First-principles data

compound; space group; theory; result; expt.
ordered Hg0.5Zn0.5S; R3m; r²SCAN+rVV10; "crystal density 6.15 g/cm^3; energy relative to competing phases 57 meV per atom; cohesive energy per atom 2.70 eV atom⁻¹"; -
PdSi (palladium monosilicide); P213; r²SCAN; "crystal density 7.88 g/cm^3; energy relative to competing phases 214 meV per atom; cohesive energy per atom 4.68 eV atom⁻¹; DOS at the Fermi level 0.21 per eV per atom"; PdSi (MnP type, Pnma): density 7.76 g/cm³
barium palladium antimonide (BaPd2Sb2); P4/nmm; r²SCAN; "crystal density 8.01 g/cm^3; energy relative to competing phases -32 meV per atom; cohesive energy per atom 3.92 eV atom⁻¹; DOS at the Fermi level 0.52 per eV per atom"; -
Nb3In; Pm-3n; r²SCAN; "crystal density 8.75 g/cm^3; energy relative to competing phases 33 meV per atom; cohesive energy per atom 5.48 eV atom⁻¹; DOS at the Fermi level 1.62 per eV per atom"; -